First-principles data

La2PdAl7 (I41md) by DFT-r2SCAN → ε2^inter(3 eV) 16, ε2^inter(5 eV) 7.7
cubic intermetallic MgAuZn4 (F-43m) by DFT-r2SCAN → ε2^inter(0.5 eV) 23, ε2^inter(0.75 eV) 19, ε2^inter(1 eV) 34, ε2^inter(1.25 eV) 43, ε2^inter(1.5 eV) 48, ε2^inter(2 eV) 42
hexagonal intermetallic ZrCu2Zn3 (P6_3/mmc) by DFT-r2SCAN → ε2^inter(0.5 eV) 37, ε2^inter(0.75 eV) 44, ε2^inter(1 eV) 44, ε2^inter(1.25 eV) 47, ε2^inter(1.5 eV) 32, ε2^inter(2 eV) 18
orthorhombic strontium tin silicide (Sr2SnSi2) (Cmmm) by DFT-r2SCAN → ε2^inter(0.5 eV) 25, ε2^inter(0.75 eV) 22, ε2^inter(1 eV) 17, ε2^inter(1.25 eV) 22, ε2^inter(1.5 eV) 18, ε2^inter(2 eV) 13
1T-TiSe2 by r²SCAN+rVV10 → ε2^inter(3 eV) 6.6, ε2^inter(5 eV) 7.8
cubic intermetallic La3Cu4Al4 (I-43m) by DFT-r2SCAN → ε2^inter(0.5 eV) 47, ε2^inter(0.75 eV) 44, ε2^inter(1 eV) 47, ε2^inter(1.25 eV) 37, ε2^inter(1.5 eV) 25, ε2^inter(2 eV) 25
orthorhombic CuSi3P4 (Fmm2) by DFT-r2SCAN → ε2^inter(0.5 eV) 11, ε2^inter(0.75 eV) 7.0, ε2^inter(1 eV) 4.4, ε2^inter(1.25 eV) 3.1, ε2^inter(1.5 eV) 2.8, ε2^inter(2 eV) 2.8
orthorhombic intermetallic Sc6RuCu5 (Cmmm) by DFT-r2SCAN → ε2^inter(3 eV) 8.5, ε2^inter(5 eV) 8.4
tetragonal intermetallic Li2PdAuCd4 (P4/mmm) by DFT-r2SCAN → ε2^inter(3 eV) 11, ε2^inter(5 eV) 3.4
Co2FeAl (Fm-3m) by DFT-r2SCAN → ε2^inter(0.5 eV) 4.6, ε2^inter(0.75 eV) 2.1, ε2^inter(1 eV) 2.2, ε2^inter(1.25 eV) 3.6, ε2^inter(1.5 eV) 8.4, ε2^inter(2 eV) 43
tetragonal vanadium rhodium hydride (VRhH) (P4/mmm) by DFT-r2SCAN → ε2^inter(0.5 eV) 30, ε2^inter(0.75 eV) 31, ε2^inter(1 eV) 29, ε2^inter(1.25 eV) 36, ε2^inter(1.5 eV) 46, ε2^inter(2 eV) 35
cubic intermetallic TiCu4Zn (F-43m) by DFT-r2SCAN → ε2^inter(3 eV) 10, ε2^inter(5 eV) 7.8
MgIr3B2 (P6/mmm) by DFT-r2SCAN → ε2^inter(0.5 eV) 4.5, ε2^inter(0.75 eV) 16, ε2^inter(1 eV) 19, ε2^inter(1.25 eV) 11, ε2^inter(1.5 eV) 9.8, ε2^inter(2 eV) 13
tetragonal calcium iridium platinum germanide (CaIrPtGe2) (I-4m2) by DFT-r2SCAN → ε2^inter(0.5 eV) 27, ε2^inter(0.75 eV) 34, ε2^inter(1 eV) 28, ε2^inter(1.25 eV) 23, ε2^inter(1.5 eV) 18, ε2^inter(2 eV) 17
SrMg11Rh (C2/m) by DFT-r2SCAN → ε2^inter(0.5 eV) 136, ε2^inter(0.75 eV) 73, ε2^inter(1 eV) 40, ε2^inter(1.25 eV) 27, ε2^inter(1.5 eV) 22, ε2^inter(2 eV) 14
Rh5Zn2InB2 (P4/mbm) by DFT-r2SCAN → ε2^inter(3 eV) 12, ε2^inter(5 eV) 7.7